## C14 MgIr2
DFT-r2SCAN results
total magnetic moment per atom: 0.00 μB per atom